Calculations on Sr3Zn3Al2 (Cmcm) with r2SCAN yield a net magnetic moment μ of 0.00 μ_B/atom.

Calculations on lithium strontium orthosilicate (P3121) with r2SCAN yield a mass per unit volume of 3.56 g/cm³, an energy above the lowest-energy combination of other phases of -20 meV atom⁻¹ and a cohesive energy of 5.52 eV per atom.

Calculations on the (211) surface of Th2Ag (I4/mcm) with r2SCAN+rVV10 yield a workfunction of 3.57 eV.

Calculations on Fe3ZnB2 (C2/m) with r2SCAN (remark: the magnetic order is undecided) yield a maximum local magnetic moment of 2.26 μB, a net magnetization of 0.00 T, a spin polarization ratio at the Fermi energy (absolute value) of 0.00 % and an E(lowest non-FM order) − E(FM) of -3 meV per magnetic atom.